Computed values

| crystal | space group | method | remark | result |
|---|---|---|---|---|
| rhombohedral InP3 (indium triphosphide) | R-3m, #166 | DFT (r2SCAN) | metallic, and in good metals electrons carry most of the heat | electronic part of the thermal conductivity at room temperature derived from the electrical resistivity via the W–F law 9.5 W m-1 K-1; Pugh's ratio B/G 2.15; longitudinal speed of sound 4.76 km/s; transverse speed of sound 2.55 km/s; mean sound velocity vm 2.85 km/s; Debye temperature TD 310 K; minimum phonon thermal conductivity 0.74 W m-1 K-1 |
| RbTlGeO2S | P-1 | r2SCAN shifted to the HSE06 gap | - | direct absorption onset at α = 1 μm⁻¹ 3.27 eV; calculated absorption threshold measured from the band-gap energy 0.13 eV; direct absorption onset at α = 10 μm⁻¹ 3.95 eV; α at 589 nm (direct transitions only) 0.00 per μm; ideal PCE at 0.5 μm absorber thickness (direct transitions only) 2.4 % |
| rhombohedral La2Pt9Sr | R-3m, #166 | DFT (r2SCAN) | - | mean Bader atomic volume of strontium 17.1 Å^3; mean Bader atomic volume of lanthanum 19.5 Å^3; mean Bader atomic volume of platinum 19.6 Å^3 |
| tetragonal Ag9Al2Sn | P4/mmm, #123 | DFT (r2SCAN) | - | ε1 at 633 nm -19; ε″(633 nm) 8.1 |